Simulation summary

Compound	Space group	Functional	Remark	K_0 [GPa]
Ti2MoSn	P42/mmc	PET-OMat-S (machine-learned potential)	doubtful: the cell is unstable against strain in DFT	144